Crystal & Symmetry & System & Method & Remark & Result \\
\hline
Sr$_3$LaTaAl$_3$O$_{12}$ & Amm2 & v$_{Al}^{×}$ (site 2 of 2), 40-atom simulation cell & HSE06 & - & density of states within about 0.4 eV of the Fermi level 0.451 states/eV per atom \\
Ir$_8$Rh$_2$Co & C2/m & - & MACE-MPA-0 (machine-learned potential) & - & volume 14.1 Å³ per atom \\
BaRh$_2$Ge$_2$ & I4/mmm & - & HISS & - & density of states within about 0.2 eV of the Fermi level 0.178 states/eV per atom \\
RuPd$_7$ & Fm$\bar{3}$m & - & LDA & - & density of states within about 0.4 eV of the Fermi level 1.647 states/eV per atom \\
Bi$_2$SSe$_2$ & R3m & freestanding sheet, number of layers: 1 & rVV10 & doubtful & ionization potential 6.52 eV \\
HfMoSi & Pnma & C$_{i}^{×}$, 24-atom simulation cell & TM & - & density of states within about 0.4 eV of the Fermi level 0.483 states/eV per atom \\
ordered InTe$_{0.25}$Se$_{0.375}$S$_{0.375}$ & - & Se$_{In}^{×}$ (site 7 of 8) in a sheet, 32-atom simulation cell & HISS & doubtful: the cell, or its vacuum, may be too small for this result & calculated widest gap near the Fermi level 1.726 eV; calculated gap between filled and empty levels 1.726 eV \\
LaPtGeSi & P2$_1$/m & - & r²SCAN+D3(BJ)-ATM+SOC & doubtful: it includes the strain energy of another functional's geometry & energy of formation -1.12 eV per atom \\